| compound | method | remark | result |
|---|---|---|---|
| melt-quenched amorphous B₇₄H₁₈N₈ (2.446 g/cc) | r²SCAN+rVV10 | a learned potential made the glass; the glass is under strong stress; this method failed its lab check; its conductivities tend to be low | Allen-Feldman thermal conductivity at 300 K 1.54 W/(m K); thermal diffusivity at 300 K 0.584 mm²/s |
| melt-quenched amorphous Hf₀.₅₂Si₀.₃₂La₀.₁₆O₁.₃₉₆N₀.₃₄₉ | r²SCAN+rVV10 | a learned potential made the glass | electronic dielectric constant 4.05; static dielectric constant 16.3 |